Calculated properties

We ran SevenNet-l3i5 (machine-learned potential) on Zn replacing Cu in GaInCuAgSe4 [I-4] (1/4 substitution) and found that its energy of substitution is -0.66 eV.

We ran SevenNet-l3i5 (machine-learned potential) on Ta replacing Nb in NbHf2Sb [P4/mmm] (1/8 substitution) and found that its energy of substitution is 0.12 eV.

When Sb replacing Si in IrTaSi [Pnma] (1/8 substitution) is calculated with HSE, the energy of substitution is 2.90 eV.

We ran PET-MAD-S 1.6 (machine-learned potential) on Au substituting for Cu (next to 2 Cu and 10 Pd) in Pd5Cu3 [Cmmm] (1 in 12) and found that its energy of substitution is 0.21 eV.